DFT results

At the DFT-PBEsol level, the barium indium tantalum oxide BaInTaO₅ (C2/c) shows a frequency of the lowest Γ-point optical mode (negative values denote imaginary frequencies) of 57.18 cm-1.
According to DFT-PBEsol, the V-Mn-Ru compound V₅MnRu₆ (Cmmm) (remark: not the ground state) has a frequency of the lowest Γ-point optical mode (negative values denote imaginary frequencies) of 59.52 cm-1.